First-principles data

We ran PBE on AgSeTeZr in No. 160 (remark: doubtful: it includes the strain energy of another functional's geometry) and found that its formation energy is -0.60 eV per atom. When O6Sr3W in No. 148 is calculated with r2SCAN, the formation energy is -3.00 eV per atom. When MnCoPt3Ni3 in P-4m2 is calculated with PBEsol (remark: doubtful: it includes the strain energy of another functional's geometry), the formation energy is -0.12 eV per atom. When In4SSeTe4 in No. 12 is calculated with PBE+D3(BJ), the formation energy is -0.30 eV per atom. When C5Si4Sn in No. 156 is calculated with rSCAN (remark: doubtful: it includes the strain energy of another functional's geometry), the formation energy is 0.00 eV per atom. We ran r2SCAN on HfO4Zr in No. 123 and found that its formation energy is -3.71 eV per atom. We ran rev-vdW-DF2 on NbPt2Se6 in P-3m1 and found that its formation energy is -0.50 eV per atom. We ran PBE+D3(BJ) on SnSSe in P3m1 (P3m1 order with 20% unlike pairs) and found that its formation energy is -0.45 eV per atom. When AlGa2InP4 in No. 6 is calculated with PET-OMat-S (machine-learned potential), the formation energy is -0.41 eV per atom. We ran r2SCAN on AlAsGaSb in No. 156 and found that its formation energy is -0.36 eV per atom. We ran PET-OMat-S+D3(BJ) (machine-learned potential) on W4S5Se3 in Cm (Cm order with 45% unlike pairs) and found that its formation energy is -0.80 eV per atom. We ran TPSS on HfO2Ti in No. 174 (remark: doubtful: it includes the strain energy of another functional's geometry) and found that its formation energy is -2.67 eV per atom. When BaCdCl2F2 in No. 166 is calculated with PBEsol (remark: doubtful: it includes the strain energy of another functional's geometry), the formation energy is -2.05 eV per atom. We ran r2SCAN on CoAg2Cu5 in P3m1 (remark: doubtful: it includes the strain energy of another functional's geometry) and found that its formation energy is 0.18 eV per atom. When PbHgSe2 in P-4m2 is calculated with PBEsol, the formation energy is -0.19 eV per atom. When Zn7S5Se2 in R3m is calculated with PET-OMat-S+D3(BJ) (machine-learned potential), the formation energy is -0.80 eV per atom.